Q: What does r2SCAN-L give for PbRh₂S₆ [P3̄1m]?
A: The DOS within ~0.2 eV of EF is 0.541 states/eV per atom.

Task: estimate the MVS result for RhLiZnGa [Pm] (uniaxial strain ∥ [001]: +1.5%).
Answer: DOS within ~0.2 eV of EF 0.267 states/eV per atom

Task: estimate the hybrid DFT (HSE06) result for IrCo₂ [Fd3̄m].
Answer: DOS within ~0.2 eV of EF 0.349 states/eV per atom, spin polarization near the Fermi level -37.25 % and largest single-site spin moment (m_max) 2.118 μB

Task: estimate the DFT (LDA) result for Hf₃B₂N [P3̄m1].
Answer: DOS within ~0.2 eV of EF 0.260 states/eV per atom